DFT results

Crystal  System  Theory  Remark  Band position (harmonic approximation) [cm^-1]  ω_harm (D in place of H) [cm^-1]
low-cristobalite SiO₂(101) (single-silanol coverage: 4.9 nm⁻²)  band of the symmetric Si-C stretch of CH3 bonded to Si (one mode per cell) at the reacting site after the step Hf-O-H* + SiMe3(NMe2) → Hf-O-SiMe3* + HNMe2 (earlier: HfCl4 binds at O-H and loses Cl as HCl, then H2O replaces the grafted group's Cl with OH, releasing HCl (three times)), A_cell = 1.6 nm²  r2SCAN+rVV10  such values missed their lab check in r2SCAN+rVV10; the product may have lower forms  635  553